Calculated properties

## a free-standing (111) film of 5 cation layers cut from polar orthorhombic (Pca21) Hf0.5Zr0.5O2, polar axis c, Hf and Zr in alternate planes, 1×2 cell, with 1 × (OH⁻ added on the positive face and H⁺ added on the negative face) per 91 Å² cell
r2SCAN+rVV10 results
remark: the same calculation in HSE06 missed its lab check; sensitive to the arrangement of H; the k-mesh can miss a band edge
ionisation energy I from bulk Ev at the surface with positive bound charge: 6.63 eV
ionization energy from the bulk VBM at the negative polar surface: 7.34 eV

## freestanding ZrO2 membrane with (011) faces and 8 cation layers, derived from the monoclinic P21/c polymorph, with 2 adsorbed H2O per face in a 38 Å² surface unit cell
r2SCAN+rVV10 results
remark: not checked against measurements; sensitive to the arrangement of H; the k-mesh can miss a band edge
VBM depth below the mean vacuum level of the two faces: 6.76 eV
electron affinity E_vac − EC (avg. of both sides): 2.48 eV
calculated band gap Eg (counting any surface states): 4.29 eV

## unsupported 8-cation-layer HfO2 (100) slab cleaved from the antipolar Pbca phase, indices in the a, b, c = 10.0, 5.2, 5.0 Å setting, adsorbate-free
HSE06 on r2SCAN+rVV10 geometries results
remark: this method missed its lab check; the k-mesh can miss a band edge
ionization energy (IE) from the bulk VBM to the mean vacuum level of the two faces: 8.72 eV

## (0001) slab in vacuum with 2 cation layers cleaved from bulk wurtzite GaN (space group P6_3mc), 2×2 supercell, 3 F⁻ adsorbed on the positive surface and as many H⁺ on the negative surface per 35 Å² cell
r2SCAN+rVV10 results
remark: the same calculation in HSE06 missed its lab check; sensitive to the arrangement of H; the k-mesh can miss a band edge
ionisation energy I from bulk Ev at the surface with positive bound charge: 7.33 eV
ionization energy from the bulk VBM at the negative polar surface: 4.41 eV